compound, space group, case, method, remark, "binding energy to the dislocation (positive if they attract, Fermi level 0.55 eV above the valence band) [eV]", "binding energy to the dislocation (positive if they attract, Fermi level 2.23 eV above the valence band) [eV]"
SiC, F-43m, "H interstitial at the C-core 90° Shockley partial dislocation, Burgers vector 1/6⟨112⟩, line along ⟨110⟩, glide plane (111), core structure: glide set, with the double-period reconstruction, one defect per 12.3 Å of line", HSE06 on r2SCAN geometries, the same calculation in r2SCAN missed its lab check in Si, 1.22, 1.54